Computed values

formula	space group	case	theory	result
Hf₄CN₂	Cmme	-	PBEsol	d_max from C to its first coordination shell 2.273 Å
ThCN	C2/m	+1% biaxial strain in the (100) plane	r²SCAN	d_max from C to its first coordination shell 1.253 Å; out-of-plane strain normal to (100) -0.859 %
SiC	Amm2	+2% biaxial strain in the (001) plane	PBEsol	d_max from C to its first coordination shell 1.906 Å; out-of-plane strain normal to (001) -1.281 %
GeSiCSn	Pmm2	under an applied pressure of 5 GPa	PBEsol	d_max from C to its first coordination shell 1.858 Å; relative volume variation -4.967 %
HfZrCN	Cm	uniaxial strain ε = -1.6% along [100]	LDA	d_max from C to its first coordination shell 2.282 Å; average strain perpendicular to the loading direction 0.389 %
Si2CGe	Pmn21	-0.75% biaxial strain in the (001) plane	PBEsol	d_max from C to its first coordination shell 1.971 Å; out-of-plane strain normal to (001) 0.673 %
carbon dioxide (CO₂)	C2	under biaxial strain of -4.5% in the (001) plane	PBEsol	d_max from C to its first coordination shell 1.411 Å; out-of-plane strain normal to (001) 3.268 %
Si₆Ge₃CSn₂	P1	under biaxial strain of +3% in the (010) plane	PBEsol	d_max from C to its first coordination shell 2.099 Å; out-of-plane strain normal to (010) -2.079 %
Hf₂Zr₂CN₃	Imm2	under biaxial strain of +2% in the (010) plane	PBEsol	d_max from C to its first coordination shell 2.319 Å; out-of-plane strain normal to (010) -0.688 %
HfNb₂CN₂	Imm2	uniaxial strain ε = -2.4% along [010]	PBEsol	d_max from C to its first coordination shell 2.208 Å; average strain perpendicular to the loading direction 0.491 %
Pb₄C₃Ge	Amm2	under biaxial strain of -1% in the (010) plane	r²SCAN	d_max from C to its first coordination shell 2.477 Å; out-of-plane strain normal to (010) 0.741 %
Si₆C₅Ge	Cm	under biaxial strain of -0.5% in the (001) plane	PBE	d_max from C to its first coordination shell 2.002 Å; out-of-plane strain normal to (001) 0.160 %
V₃Hf₂Ta₃C₈	Pm	under biaxial strain of +2% in the (100) plane	PBE	d_max from C to its first coordination shell 2.419 Å; out-of-plane strain normal to (100) -0.936 %
TaSi3C2Ge2	Pm	+1.6% uniaxial strain along [100]	PBE	d_max from C to its first coordination shell 1.891 Å
SrC₂N₂S₂	C2/c	uniaxial strain ε = -0.8% along [010]	PBEsol	d_max from C to its first coordination shell 1.188 Å; average strain perpendicular to the loading direction 0.320 %
Li₄C₂PN₃	Amm2	uniaxial strain ε = +2.4% along [001]	PBEsol	d_max from C to its first coordination shell 1.245 Å; average strain perpendicular to the loading direction -1.060 %
Ta₄VCN₄	Cm	uniaxial strain ε = -3% along [001]	r²SCAN	d_max from C to its first coordination shell 2.249 Å; average strain perpendicular to the loading direction 0.780 %
ZrTa₂WC₄	Cmmm	under biaxial strain of +2% in the (010) plane	PBE	d_max from C to its first coordination shell 2.345 Å; out-of-plane strain normal to (010) -0.597 %
Si7C9	Pmm2	at 2 GPa	r²SCAN+rVV10	d_max from C to its first coordination shell 1.713 Å; relative volume variation -4.602 %
Sn₂CGe	Pmm2	under an applied pressure of 4.5 GPa	PBEsol	d_max from C to its first coordination shell 1.959 Å; relative volume variation -5.599 %
VTa₂NbC₄	Pmm2	-	r²SCAN	d_max from C to its first coordination shell 2.253 Å
Sn2CO6	C222	at 12 GPa	PBE	d_max from C to its first coordination shell 1.375 Å; relative volume variation -20.67 %
Nb₄CP₃	Pmmm	under an applied pressure of 5 GPa	PBEsol	d_max from C to its first coordination shell 2.430 Å; relative volume variation -2.449 %
SnSi5C6	Cm	+1.5% uniaxial strain along [001]	PBE	d_max from C to its first coordination shell 2.165 Å; average strain perpendicular to the loading direction -0.139 %